Computed values

| Crystal | Functional | Remark | Result |
|---|---|---|---|
| non-crystalline 59SnO$_2$·20.5In$_2$O$_3$·20.5MgO | r²SCAN+rVV10 | a learned potential made the glass; this method failed its lab check; its conductivities tend to be low | thermal conductivity (Allen-Feldman, 600 K) 0.893 W/(m K) |
| amorphous Si63Ge27Na10 oxide | r²SCAN+rVV10 | a learned potential made the glass; this method failed its lab check; its conductivities tend to be low | thermal conductivity (Allen-Feldman, 100 K) 0.407 W/(m K); thermal conductivity (Allen-Feldman, 150 K) 0.538 W/(m K); thermal conductivity (Allen-Feldman, 200 K) 0.622 W/(m K); thermal conductivity (Allen-Feldman, 250 K) 0.680 W/(m K); thermal conductivity (Allen-Feldman, 400 K) 0.784 W/(m K); thermal conductivity (Allen-Feldman, 500 K) 0.822 W/(m K) |
| non-crystalline Sb$_{24}$S$_{76}$ | r²SCAN+rVV10 | a learned potential made the glass; this method failed its lab check; its conductivities tend to be low | thermal conductivity (Allen-Feldman, 100 K) 0.150 W/(m K); thermal conductivity (Allen-Feldman, 150 K) 0.163 W/(m K); thermal conductivity (Allen-Feldman, 200 K) 0.170 W/(m K); thermal conductivity (Allen-Feldman, 250 K) 0.173 W/(m K); thermal conductivity (Allen-Feldman, 400 K) 0.177 W/(m K); thermal conductivity (Allen-Feldman, 500 K) 0.178 W/(m K) |
| non-crystalline As$_{39}$Te$_{61}$ | r²SCAN+rVV10 | a learned potential made the glass; this method failed its lab check; its conductivities tend to be low | thermal conductivity (Allen-Feldman, 100 K) 0.131 W/(m K); thermal conductivity (Allen-Feldman, 150 K) 0.136 W/(m K); thermal conductivity (Allen-Feldman, 200 K) 0.137 W/(m K); thermal conductivity (Allen-Feldman, 250 K) 0.138 W/(m K); thermal conductivity (Allen-Feldman, 400 K) 0.139 W/(m K); thermal conductivity (Allen-Feldman, 500 K) 0.140 W/(m K) |
| non-crystalline 36.1Ga$_2$O$_3$·44.9ZnO·19WO$_3$ | r²SCAN+rVV10 | a learned potential made the glass; this method failed its lab check; its conductivities tend to be low | thermal conductivity (Allen-Feldman, 100 K) 0.421 W/(m K); thermal conductivity (Allen-Feldman, 150 K) 0.544 W/(m K); thermal conductivity (Allen-Feldman, 200 K) 0.623 W/(m K); thermal conductivity (Allen-Feldman, 250 K) 0.677 W/(m K); thermal conductivity (Allen-Feldman, 400 K) 0.763 W/(m K); thermal conductivity (Allen-Feldman, 500 K) 0.790 W/(m K) |
| amorphous Si79Al11Zn10 oxide | r²SCAN+rVV10 | a learned potential made the glass; the cells have voids; this method failed its lab check; its conductivities tend to be low | thermal conductivity (Allen-Feldman, 600 K) 1.04 W/(m K) |
| non-crystalline In$_{13}$Se$_{87}$ | r²SCAN+rVV10 | a learned potential made the glass; this method failed its lab check; its conductivities tend to be low | thermal conductivity (Allen-Feldman, 100 K) 0.131 W/(m K); thermal conductivity (Allen-Feldman, 150 K) 0.137 W/(m K); thermal conductivity (Allen-Feldman, 200 K) 0.140 W/(m K); thermal conductivity (Allen-Feldman, 250 K) 0.141 W/(m K); thermal conductivity (Allen-Feldman, 400 K) 0.142 W/(m K); thermal conductivity (Allen-Feldman, 500 K) 0.143 W/(m K) |
| non-crystalline C$_{79}$H$_{21}$ (density 2.713 g/cm³) | r²SCAN+rVV10 | a learned potential made the glass; the glass is under strong stress; this method failed its lab check; its conductivities tend to be low | thermal conductivity (Allen-Feldman, 600 K) 2.89 W/(m K) |